Computed values

Calculations on a free-standing (10-10) film of 6 cation layers cut from wurtzite (P63mc) GaN (2×1 cell, bare, doped with 1 In for Ga per 33 Å² cell, dopants in the second cation layer) with r²SCAN on r²SCAN+rVV10 geometries (remark: the same calculation in r2SCAN+rVV10 missed its lab check) yield an In dopant segregation energy referenced to the mid-film position, negative for favorable segregation of -0.084 eV per In.